Computed values

Formula & Space group & Case & Method & Remark & Electron work function [eV] \\
\hline
NiSePS₂ & C2 & ultrathin sheet, 1L & PBE+D3(BJ) & - & 5.0 \\
iron(II) sulfide (FeS) & P4/nmm & ultrathin sheet, 2-layer-thick film & PBE+D3(BJ) & doubtful & 4.8 \\
(11-20) NbCu surface & P6₃/mmc & film thickness 8.0 Å & DFT (PBEsol) & - & 4.7 \\
(11-20) TaNbCP surface & P-6m2 & film thickness 8.1 Å & DFT-LDA & - & 4.7 \\